DFT results

Q: What does B3LYP-D4/C-PCM give for the aqueous oxidation of the Si-Si bond of SiF-Si at a corner of a ten-atom cage cut from silicon and capped with H, as on a (111) face (a cluster model of silicon) by HO2⁻ (3 further explicit waters, etchant at 1 mol/L, multistep oxidation) (remark: this method missed its lab check)?
A: The Gibbs energy rise at 25 °C (between the two points that set ωB97M-V's barrier) is 56.2 kJ/mol.

Task: estimate the harmonic transition-state theory on r2SCAN+rVV10//rev-vdW-DF2 result for the H-transfer step from adsorbed SiH2Cl2 to the Ru(0001) surface, SiH2Cl2* → SiHCl2* + H* (remark: the same calculation in rev-vdW-DF2 missed its lab check on barriers; it probably has a faster way to split; no saddle, as the path falls straight to the products; a reactant or product has no intact minimum).
Answer: log10 of the backward rate constant in s⁻¹ (300 °C, per site at unit coverages) -12.6

Task: estimate the r2SCAN on a learned potential's geometries result for an extra H atom in amorphous MoN (mean over cells) (remark: a learned potential made the glass; too high, as those sites weren't relaxed in DFT).
Answer: median energy of its other sites above the most stable 1.35 eV

Task: estimate the ωB97M-V/SMD//B3LYP-D4 result for the second intermediate in the aqueous cleavage of the Si-N bond of Si(OSiH3)(NH2)2-NHSiH3 (a cluster model of silicon oxynitride) by water (3 further explicit waters, in pure water, associative path; at this point: adduct).
Answer: Si-N Wiberg bond order (bond to the leaving group) 0.44, intrinsic atomic orbital charge on the central Si 1.77 e and intrinsic atomic orbital charge on the leaving N -0.96 e

Task: estimate the rev-vdW-DF2 result for Mo substituting for one Al atom at a depth of 1.1 Å in Al-terminated Al3Ti(110).
Answer: height of Mo above the clean surface's top atoms -1.33 Å, displacement of Mo from the lattice site 0.22 Å, distance from Mo to the nearest Ti 2.70 Å, distance from Mo to the nearest Al 2.78 Å, Bader charge of Mo -1.00 e and largest displacement of a host atom 0.11 Å

Q: What does r²SCAN give for an O atom (bonded to 1 In, 1 Ga and 2 Zn at 1.89 to 2.11 Å) in amorphous indium gallium zinc oxide with an atomic ratio of In:Ga:Zn = 1:2:1 (defect-free, quenched sample 1) (remark: such values missed their lab check; a learned potential made the glass)?
A: The quadrupole coupling C_Q of ¹⁷O is 1.65 MHz and the field-gradient asymmetry η is 0.89.

Q: What does HSE give for a Si atom (bonded to 1 O at 1.64 Å and 3 C at 1.88 to 1.90 Å; 4.1 Å from the defect's centre; 0.7 Å into the 4H-SiC from the interface at the Si face (0001) of 4H-SiC) at interstitial H (charge +1; 4.5 Å into the 4H-SiC from the interface at the Si face (0001) of 4H-SiC) in a stack of SiO2 on the {0001} faces of 4H-SiC (remark: one small model of the interface)?
A: The intrinsic-atomic-orbital (IAO) charge of Si (ground state) is 1.27 e.

Task: estimate the r2SCAN+rVV10 result for one triplet O2 molecule in non-crystalline Si4O5N2 (at one cell's bottleneck, in a ring of 6 Si, 1 N and 5 O atoms, centred 2.01 Å from the nearest atom of the undisturbed glass, closest contact O to O 2.48 Å) (remark: a learned potential made the glass; the search can miss sites where the gas takes an electron or reacts).
Answer: length of the hop over the barrier 7.1 Å, largest net move of an atom of the glass in the hop over the barrier 0.1 Å, barrier of that single hop from its shallower side (at coarser settings) 1.32 eV and barrier of that single hop from its deeper side (at coarser settings) 1.50 eV